Calculated properties

compound & space group & method & magnetization [T] & spin polarization P at the Fermi energy [%] \\
\hline
Rb4KMg3F12 & Im-3m & r2SCAN & 0.038 & -99 \\